Compound & Symmetry & Case & Functional & Distance between Gd and its nearest neighbor As in the 0 charge state [angstrom] & Gd displacement from the ideal lattice site, charge state 0 [angstrom] \\
\hline
indium aluminum arsenide (InAl₃As₄) & P4̄3m & Gd dopant on an In site, chemically ordered alloy & DFT-HSE06 & 2.74 & 0.03 \\